{"formula": "bare W(110)", "case": "reaction Hf(NEtMe)4 → Hf(NEtMe)3* + NEtMe* (Hf(NEtMe)4 = tetrakis(ethylmethylamido)hafnium), 1.13 nm² cell, gas at 10 Pa", "xc": "transition-state theory on r2SCAN+rVV10", "remark": "this method missed its lab check on sticking probabilities; crowded by its periodic images; the product can fall back, so it assumes a further step that takes 1 s; with estimated vibrations", "log10 of the site-normalized net reaction rate in s⁻¹ at 150 °C, with competing channels neglected": 2.6, "log10 of the site-normalized net reaction rate in s⁻¹ at 250 °C, with competing channels neglected": 2.1, "log10 of the site-normalized net reaction rate in s⁻¹ at 350 °C, with competing channels neglected": 1.7, "log10 of the site-normalized net reaction rate in s⁻¹ at 450 °C, with competing channels neglected": 1.4}
{"formula": "disordered RuO2 layer on Ru(0001), with 3.8 OH per nm² (a model of ruthenium's native oxide)", "case": "reaction O-H* + Ru(EtCp)2 → O-Ru(EtCp)* + EtCpH (Ru(EtCp)2 = bis(ethylcyclopentadienyl)ruthenium) at a full inhibitor layer of (dimethylamino)trimethylsilane (bound by SiMe3(NMe2) + H* → SiC3H9* + C2H7N; 2.5 per nm²), less one molecule per cell,, 1.57 nm² periodic slab, gas held at 10 Pa", "xc": "transition-state theory on optB88-vdW//r2SCAN+rVV10", "remark": "not checked against measurements; an unconfirmed saddle; its electronic state is in doubt; one patch of a glass that a learned potential made; the separated products may be too high; with estimated vibrations", "log10 of the site-normalized net reaction rate in s⁻¹ at 150 °C, with competing channels neglected": -16.5, "log10 of the site-normalized net reaction rate in s⁻¹ at 250 °C, with competing channels neglected": -13.7, "log10 of the site-normalized net reaction rate in s⁻¹ at 350 °C, with competing channels neglected": -11.7}
{"formula": "(0001) surface of β-Si3N4 with 6.0 OH and 6.0 NH groups per square nanometre", "case": "reaction Ru(PhEt)(Et-chd) → Ru(PhEt)* + Et-chd (Ru(PhEt)(Et-chd) = (1-ethyl-1,4-cyclohexadiene)(ethylbenzene)ruthenium), 1.50 nm² periodic slab, gas held at 10 Pa", "xc": "transition-state theory on HSE06-D3(BJ)//r2SCAN+rVV10", "remark": "r2SCAN+rVV10 missed its lab check on sticking probabilities; a lower path may exist; from a constrained structure, not a true saddle; the slab has a lower form; with estimated vibrations", "log10 of the site-normalized net reaction rate in s⁻¹ at 150 °C, with competing channels neglected": -24.4, "log10 of the site-normalized net reaction rate in s⁻¹ at 250 °C, with competing channels neglected": -20.1, "log10 of the site-normalized net reaction rate in s⁻¹ at 350 °C, with competing channels neglected": -17.2, "log10 of the site-normalized net reaction rate in s⁻¹ at 450 °C, with competing channels neglected": -15.1}
{"formula": "amorphous Al2O3 with 7.2 OH per nm²", "case": "reaction O-H* + MoCp2H2 → O-MoH2(C5H5)* + CpH (MoCp2H2 = bis(cyclopentadienyl)dihydridomolybdenum) at a full inhibitor layer of (dimethylamino)trimethylsilane (bound by SiMe3(NMe2) + H* → SiC3H9* + C2H7N; 2.7 per nm²), less one molecule per cell,, 1.11 nm² cell, gas at 10 Pa", "xc": "transition-state theory on HSE06-D3(BJ)//r2SCAN+rVV10", "remark": "not checked against measurements; one patch of a glass that a learned potential made; the slab has a lower form; with estimated vibrations", "log10 of the site-normalized net reaction rate in s⁻¹ at 150 °C, with competing channels neglected": -17.5, "log10 of the site-normalized net reaction rate in s⁻¹ at 250 °C, with competing channels neglected": -14.3, "log10 of the site-normalized net reaction rate in s⁻¹ at 350 °C, with competing channels neglected": -12.1}
{"formula": "dimerized Si(100)-(2×1) surface saturated with one H atom per dimer atom", "case": "reaction Si-H* + SiHCl3 → Si-Cl* + SiH2Cl2, 1.18 nm² periodic slab, gas held at 10 Pa", "xc": "transition-state theory on r2SCAN+rVV10", "remark": "this method missed its lab check on sticking probabilities", "log10 of the site-normalized net reaction rate in s⁻¹ at 150 °C, with competing channels neglected": -15.5, "log10 of the site-normalized net reaction rate in s⁻¹ at 250 °C, with competing channels neglected": -12.5, "log10 of the site-normalized net reaction rate in s⁻¹ at 350 °C, with competing channels neglected": -10.4, "log10 of the site-normalized net reaction rate in s⁻¹ at 450 °C, with competing channels neglected": -8.8}
{"formula": "bare TiN(100)", "case": "reaction [C4H3S]* + MoO2Cl2 → Cl* + [C4H3S]MoO2Cl* at a full inhibitor layer of thiophene (bound by thiophene → C4H3S* + ½ H2; 3.9 per nm²), 1.78 nm² cell, gas at 10 Pa", "xc": "transition-state theory on optB88-vdW//r2SCAN+rVV10", "remark": "not checked against measurements; its electronic state is in doubt; other bonds change too; the product can fall back, so it assumes a further step that takes 1 s; with estimated vibrations", "log10 of the site-normalized net reaction rate in s⁻¹ at 250 °C, with competing channels neglected": 4.1, "log10 of the site-normalized net reaction rate in s⁻¹ at 400 °C, with competing channels neglected": 0.6, "log10 of the site-normalized net reaction rate in s⁻¹ at 550 °C, with competing channels neglected": -2.0}
{"formula": "amorphous SiO2 with 4.1 OH per nm²", "case": "reaction O-H* + Ru(cymene)(chd) → O-Ru(cymene)(chd·H)* (Ru(cymene)(chd) = (1,3-cyclohexadiene)(p-cymene)ruthenium) at a full inhibitor layer of bis(dimethylamino)dimethylsilane (bound by SiMe2(NMe2)2 + H* → SiC4H12N* + C2H7N; 2.1 per nm²), 1.45 nm² cell, gas at 10 Pa", "xc": "transition-state theory on ωB97M-V//r2SCAN+rVV10", "remark": "not checked against measurements; an unconfirmed saddle; one patch of a glass that a learned potential made; the product can fall back, so it assumes a further step that takes 1 s; the slab has a lower form; with estimated vibrations", "log10 of the site-normalized net reaction rate in s⁻¹ at 150 °C, with competing channels neglected": -19.9, "log10 of the site-normalized net reaction rate in s⁻¹ at 250 °C, with competing channels neglected": -19.2, "log10 of the site-normalized net reaction rate in s⁻¹ at 350 °C, with competing channels neglected": -18.7}
{"formula": "clean Co(0001)", "case": "reaction MoO2Br2 → MoOBr2* + O*, 0.84 nm² periodic slab, gas held at 10 Pa", "xc": "transition-state theory on rev-vdW-DF2//r2SCAN+rVV10", "remark": "this method missed its lab check on sticking probabilities; from a constrained structure, not a true saddle; the adsorbed molecule has a nearly broken bond; the product can fall back, so it assumes a further step that takes 1 s; with estimated vibrations", "log10 of the site-normalized net reaction rate in s⁻¹ at 150 °C, with competing channels neglected": -6.4, "log10 of the site-normalized net reaction rate in s⁻¹ at 250 °C, with competing channels neglected": -5.2, "log10 of the site-normalized net reaction rate in s⁻¹ at 350 °C, with competing channels neglected": -4.4, "log10 of the site-normalized net reaction rate in s⁻¹ at 450 °C, with competing channels neglected": -3.9}
{"formula": "amorphous InGaZnO4 film surface with an areal OH density of 6.9/nm²", "case": "reaction MoO2Cl2 → MoO2Cl* + Cl* at a full inhibitor layer of aniline (bound by aniline + OH* → C6H6N* + H2O; 4.3 per nm²), 1.16 nm² periodic slab, gas held at 10 Pa", "xc": "transition-state theory on rev-vdW-DF2//r2SCAN+rVV10", "remark": "not checked against measurements; an unconfirmed saddle; one patch of a glass that a learned potential made; the product can fall back, so it assumes a further step that takes 1 s; the slab has a lower form; with estimated vibrations", "log10 of the site-normalized net reaction rate in s⁻¹ at 250 °C, with competing channels neglected": -10.1, "log10 of the site-normalized net reaction rate in s⁻¹ at 400 °C, with competing channels neglected": -10.8, "log10 of the site-normalized net reaction rate in s⁻¹ at 550 °C, with competing channels neglected": -11.2}
{"formula": "OH-covered Cu2O(100) (5.6 bridging OH per nm²), a model for native Cu oxide", "case": "reaction O-H* + Hf(OtBu)4 → O-Hf(OtBu)3* + tBuOH (Hf(OtBu)4 = tetrakis(tert-butoxo)hafnium), 1.43 nm² periodic slab, gas held at 10 Pa", "xc": "transition-state theory on rev-vdW-DF2//r2SCAN+rVV10", "remark": "this method missed its lab check on sticking probabilities; crowded by its periodic images; includes a rearrangement of the surface", "log10 of the site-normalized net reaction rate in s⁻¹ at 150 °C, with competing channels neglected": 1.3, "log10 of the site-normalized net reaction rate in s⁻¹ at 250 °C, with competing channels neglected": -0.1, "log10 of the site-normalized net reaction rate in s⁻¹ at 350 °C, with competing channels neglected": -1.1, "log10 of the site-normalized net reaction rate in s⁻¹ at 450 °C, with competing channels neglected": -1.7}
{"formula": "bare Ru(0001)", "case": "reaction RuO4 → RuO4* (between the inhibitors) at a full inhibitor layer of CF3COOH (bound by CF3COOH → C2O2F3* + ½ H2; 6.3 per nm²), 1.57 nm² cell, gas at 10 Pa", "xc": "transition-state theory on optB88-vdW//r2SCAN+rVV10", "remark": "not checked against measurements; from a constrained structure, not a true saddle; the inhibitors move aside, over an unknown barrier; the top may be a constrained point on the way into the layer; with estimated vibrations", "log10 of the site-normalized net reaction rate in s⁻¹ at 150 °C, with competing channels neglected": -32.7, "log10 of the site-normalized net reaction rate in s⁻¹ at 250 °C, with competing channels neglected": -26.3, "log10 of the site-normalized net reaction rate in s⁻¹ at 350 °C, with competing channels neglected": -22.0}
{"formula": "amorphous HfO2 with 6.7 OH per nm²", "case": "reaction SiH4 → SiH3* + H*, 1.19 nm² cell, gas at 10 Pa", "xc": "transition-state theory on r2SCAN+rVV10", "remark": "this method missed its lab check on sticking probabilities; a higher saddle may lie on the way; one patch of a glass that a learned potential made; other bonds change too; the product can fall back, so it assumes a further step that takes 1 s; the saddle covers only part of the step; with estimated vibrations", "log10 of the site-normalized net reaction rate in s⁻¹ at 150 °C, with competing channels neglected": -15.9, "log10 of the site-normalized net reaction rate in s⁻¹ at 250 °C, with competing channels neglected": -15.3, "log10 of the site-normalized net reaction rate in s⁻¹ at 350 °C, with competing channels neglected": -14.9, "log10 of the site-normalized net reaction rate in s⁻¹ at 450 °C, with competing channels neglected": -14.6}